4H-SiC (P63mc), Sc on Si's site next to interstitial O, 4H polytype, charge -3, on the Si site with 4 C at 1.88 to 1.89 Å by DFT-r2SCAN (remark: such values missed their lab check) -> average change in silicon 2p binding energy from its perfect-crystal value for 2 atoms 3.3 Å from the defect center (initial-state approximation) -1.27 eV, ΔE_B(C 1s) w.r.t. perfect bulk (initial-state approx., 1 atom, 3.5 Å from defect center) -0.79 eV, ΔE_B(Si 2p) w.r.t. perfect bulk (initial-state approx., 1 atom, 3.9 Å from defect center) -1.06 eV, ΔE_B(C 1s) w.r.t. perfect bulk (initial-state approx., 1 atom, 4.1 Å from defect center) -1.29 eV